Computed values

Interstitial Au in ferroelectric orthorhombic HfO₂ was studied in r²SCAN (remark: the guest may have taken a host atom's site; this charge state isn't settled), where its distance between Au and its nearest neighbor O in the -3 charge state equals 2.48 Å.